Calculations on a 2D sheet of LuNbS6 (space group Pm, No. 6) (1 ML) with vdW-DF-cx (remark: doubtful: it includes the strain energy of another functional's geometry) yield an enthalpy of formation of -1.16 eV/atom.

With DFT-PBEsol, we obtain for Cs3Cd2PbF9 (space group P-3m1, No. 164) an enthalpy of formation of -2.48 eV/atom.

With r2SCAN+D3(BJ), we obtain for a 2D sheet of Sn3SSe5 (space group P31m, No. 157) (1 ML) an enthalpy of formation of -0.39 eV/atom.

Calculations on Hg2Zr2P3Cl3 (space group C2/m, No. 12) with PET-OMAD-S (machine-learned potential) (remark: doubtful: it includes the strain energy of another functional's geometry) yield an enthalpy of formation of -0.64 eV/atom.

With MACE-MPA-0+D3(BJ) (machine-learned potential), we obtain for BaSrTiSnO6 (space group I-4, No. 82) an enthalpy of formation of -2.91 eV/atom.

Calculations on a 2D sheet of SbScSeTe2 (space group R3m, No. 160) (1 ML) with PET-OMAD-S (machine-learned potential) (remark: doubtful: it includes the strain energy of another functional's geometry) yield an enthalpy of formation of -0.71 eV/atom.

Calculations on a sheet of FeTaSe4 (space group Cm) (1 layer) with r2SCAN+rVV10 yield an enthalpy of formation of -0.47 eV/atom.

Calculations on Pb2Ge2S3Te3 (space group Cm) with DFT-r2SCAN (remark: doubtful: it includes the strain energy of another functional's geometry) yield an enthalpy of formation of -0.12 eV/atom.